Computed values

Q: What does DFT (LDA) give for a 3-layer stack of BN in Ab Ca Ab stacking (sites lettered from the bottom, anions in capitals) (remark: not checked against measurements)?
A: The VB edge position relative to E$_{vac}$ on the upper side is -6.031 eV and the conduction band edge E$_c$ relative to the vacuum level on the upper side is -1.754 eV.